Simulation summary

| formula | symmetry | theory | result |
|---|---|---|---|
| Rb3CuI2 | No. 71 | PET-MAD-S 1.6 (machine-learned potential) | lowest optical phonon frequency at Γ (imaginary shown as negative) 26.57 cm⁻¹ |
| Ca2Mg4Te5S | No. 12 | r2SCAN | atomic volume 27 A^3/atom |